[r2SCAN] beta-gallium oxide, Ga-site Be complexed with H in an interstitial position, in its lowest form at each charge (remark: the supercell may bias an open shell's anisotropy; not checked against measurements): change in formation energy per unit tensile biaxial strain in the (001) plane for charge state +1 with the Fermi level at the valence band maximum = 29 meV/%, dE^f/dε under [100] uniaxial tension, charge state +1, EF = EV = -33 meV/%
[PBEsol ΔSCF on HSE06 geometries] fully strained Al0.25Ga0.75As on (001) GaAs, As atom (bonded to 1 Al at 2.43 Å and 3 Ga at 2.45 to 2.46 Å; 4.0 Å from the defect's centre; 4.9 Å into the Al0.25Ga0.75As from the interface) at Ga on As's site (charge 0; spin moment 2 μB; 4.9 Å into the Al0.25Ga0.75As from the interface) in a stack (remark: atoms' shifts narrowly missed their lab check; one small model of the interface; the alloy is an ordered stand-in; includes this model's interface dipole): ΔE_init(As 3d) relative to the mean binding energy inside defect-free GaAs = -0.23 eV, As 3d final-state shift vs. the average peak position in the interior of the pristine GaAs = 0.02 eV
[r2SCAN] amorphous In-Zn oxide (In:Zn = 1:3), O atom (bonded to 2 In and 3 Zn; to 1 In and 3 Zn without the defect; 3.27 Å from the defect) at an O vacancy (charge +2; the missing O was bonded to 1 In and 2 Zn; nearest metals Zn at 2.2 Å, In at 2.2 Å, Zn at 2.2 Å, Zn at 2.5 Å and Zn at 2.8 Å) (remark: not checked against measurements; a learned potential made the glass; without the cell's charged background, about 0.2 eV higher per unit of positive charge; with the core hole its sign may differ): O 1s XPS binding energy shift (initial-state approximation) referenced to the mean of all O sites in the defect-free film = -0.01 eV, initial-state O 1s core-level binding energy shift relative to the same atom in the defect-free structure = -0.21 eV
[r2SCAN] zinc-blende InP (F-43m), N on P's site next to Si on In's site, charge +1, C3v symmetry, local vibrational mode: the 4th highest of 6, mostly of atoms other than the defect's Si and N, 2-fold degenerate, in a phonon gap (remark: its lab check passed, but had no case like this): harmonic ¹⁴N → ¹⁵N isotope shift for the defect N atom = -0.3 cm^-1
[r²SCAN+rVV10] ZnSnO3 (amorphous), reaction Sn-O + HF → Sn-F + H-O of one molecule with one Sn-O bond, at one 2 Å bond picked for a low transition state, with the attacked Sn bonded to 5 O, and the leaving O to 2 Sn and 1 Zn at angles of 126° and 132° to the bond (remark: a learned potential made the glass; the molecule falls apart with no barrier; the attacked bond doesn't fully break): zero-point vibrational energy correction to the reaction energy (isolated molecule and bare glass as reactants) = 0.11 eV
[r2SCAN] O dangling bond (backed by one Si) with added H near the interface of SiO2 on Si(111) (model 2), 0.7 Å into the amorphous SiO2 from interface 2 (remark: one site in one model; a lower structure may be missing; the same calculation in HSE06 missed its lab check): E(products) − E(reactants) for passivation by atom exchange with molecular H2, with εF at silicon midgap = -1.79 eV
[BEEF-vdW on rev-vdW-DF2 geometries] unpassivated (110) face of rutile-structured TiO2, ordered monolayer of the carboxylic acid C12H24O2 (R-COOH → RCOO* + H*, R = undecyl, H* on a surface anion), 2.61 molecules per nm², 1 per cell (remark: not checked against measurements; sensitive to the slab's thickness): grafting energy per molecule from the vapour onto the ungrafted surface (favourable when negative) = -1.92 eV
[transition-state theory on r²SCAN+rVV10 with PBEsol's prefactor] one Ta adatom at the A step of Ru(0001), the step with a square microfacet (remark: this method missed its lab check on barriers; the slab's magnetism may be an artefact; the prefactor is assumed, and may be tenfold off): push-out rate per path for descending the step at 25 °C = 4.9e+07 s⁻¹, push-out rate per path for descending the step at 100 °C = 4.2e+08 s⁻¹, push-out rate per path for descending the step at 250 °C = 4.8e+09 s⁻¹, push-out rate per path for descending the step at 400 °C = 1.9e+10 s⁻¹